DFT results

DFT (r2SCAN) gives TiTbSi (space group #129) a density of 6.26 g/cc, a signed distance to the hull of all other phases (positive above) of -33 meV atom⁻¹ and a density of states at the Fermi energy of 0.41 per eV per atom.
DFT (r2SCAN) predicts that Sc4GeS3 (space group #65) (spin-orbit: if heavy) has a ρ(300 K) for 8 nm × 8 nm wire (r2SCAN, SOC-corrected where applicable) of 31.0 μΩ·cm.